First-principles data

Zr4SiC2 (P21/m, monoclinic), neutral Zr vacancy defect (Vac_Zr) (4-fold site), 28-atom host supercell, chemical potentials taken from the elemental phases | PET-OMat-S (machine-learned potential) | E_form 5.42 eV
Hf3PtS4Se4 (Cm), neutral S vacancy (site 1 of 4), 24-atom cell, from the pure elements | r2SCAN+rVV10 (remark: doubtful: it includes the strain energy of another functional's geometry) | E_form 1.97 eV